Computed values

[HSE06] Si, vanadium interstitial defect, charge 0, spin 5/2, about Td symmetry, nucleus: Si with 4 Si at 2.35 to 2.36 Å, 5.95 Å from the atom with the most spin, mean of 12 alike (remark: the ground state is unsure; the isotropic part lacks core polarization): A_iso(²⁹Si) = -3.82 MHz, b(²⁹Si) (A∥ = a + 2b) = -0.15 MHz